First-principles data

transition-state theory on r2SCAN+rVV10 predicts that the etch step (*Si)2(*SiCl)SiCl + Br2(g) → (*Si)2SiBrCl + *SiBrCl (Br2 breaking the Si-Si dimer bond) on silicon (100) surface in the 2×1 reconstruction with one chlorine atom at each end of every dimer (A_cell = 1.18 nm²) (remark: this method missed its lab check on barriers; a lower path may exist) has a log10 of the elementary-step rate per free surface site in s⁻¹ from the gas at p = 1 Torr and T = 25 °C of -6.8, a log10 of the elementary-step rate per free surface site in s⁻¹ from the gas at p = 1 Torr and T = 250 °C of -3.0, a log10 of the elementary-step rate per free surface site in s⁻¹ from the gas at p = 1 Torr and T = 600 °C of -0.8, a log base 10 of the per-second reaction rate constant of the adsorbed species at 25 °C of 0.6 and a log base 10 of the per-second reaction rate constant of the adsorbed species at 250 °C of 5.5.

transition-state theory on rev-vdW-DF2//r2SCAN+rVV10 predicts that the etch step (*Ge)2(*SiH)GeH + HF(g) → (*Ge)2GeHF + *SiH2 (HF breaking the Ge-Si dimer bond) on Si0.5Ge0.5(100)-(2×1), with one H on each dimer atom (1.22 nm² cell) (remark: r2SCAN+rVV10 missed its lab check on barriers; one random arrangement of the alloy) has a log10 of the gas-surface reaction rate per open site in s⁻¹ at 1 Torr and 25 °C, gas phase as the initial state of -16.6, a log10 of the gas-surface reaction rate per open site in s⁻¹ at 1 Torr and 250 °C, gas phase as the initial state of -8.0, a log10 of the gas-surface reaction rate per open site in s⁻¹ at 1 Torr and 600 °C, gas phase as the initial state of -3.3 and a log10 of the kinetic constant in s⁻¹ for the adsorbed molecule passing over the barrier at 25 °C of -9.5.